CH2OH* → CH2* + OH* on Cu(111) / harmonic transition-state theory on r²SCAN+rVV10//rev-vdW-DF2 (remark: the same calculation in rev-vdW-DF2 missed its lab check on barriers) / log10 of the forward rate constant in s⁻¹ (200 °C): 4.0 / log10 of the forward rate constant in s⁻¹ (300 °C): 5.6 / log10 of the forward rate constant in s⁻¹ (400 °C): 6.8 / log10 of the backward rate constant in s⁻¹ (300 °C, per site at unit coverages): 1.2
SiCl2F(ads) → SiCl2(ads) + F(ads) on Si-terminated IrSi(011) (axes b < a < c) / harmonic transition-state theory on RPBE//rev-vdW-DF2 / log10 of the forward rate constant in s⁻¹ (200 °C): 8.3 / log10 of the forward rate constant in s⁻¹ (300 °C): 9.0 / log10 of the forward rate constant in s⁻¹ (400 °C): 9.5 / log10 of the backward rate constant in s⁻¹ (300 °C, per site at unit coverages): 4.1
surface dissociation step AlH(CH3)Cl* + * → Al(CH3)Cl* + H* on Al/Rh-terminated RhAl(110) / harmonic transition-state theory on rev-vdW-DF2 (remark: this method missed its lab check on barriers) / log10 of the forward rate constant in s⁻¹ (200 °C): 13.0 / log10 of the forward rate constant in s⁻¹ (300 °C): 13.0 / log10 of the forward rate constant in s⁻¹ (400 °C): 13.1 / log10 of the backward rate constant in s⁻¹ (300 °C, per site at unit coverages): 12.9 / log10 of the reaction probability per collision from the gas (300 °C): 0.0
the reaction Ta(CH3)3Cl2* + H* → Ta(CH3)3Cl* + HCl* on Si-terminated TaSi2(10-12) / harmonic transition-state theory on optB88-vdW//rev-vdW-DF2 (remark: the same calculation in rev-vdW-DF2 missed its lab check on barriers) / log10 of the forward rate constant in s⁻¹ (200 °C, per site at unit coverages): -0.5 / log10 of the forward rate constant in s⁻¹ (300 °C, per site at unit coverages): 1.9 / log10 of the forward rate constant in s⁻¹ (400 °C, per site at unit coverages): 3.7 / log10 of the backward rate constant in s⁻¹ (300 °C, per site at unit coverages): 9.2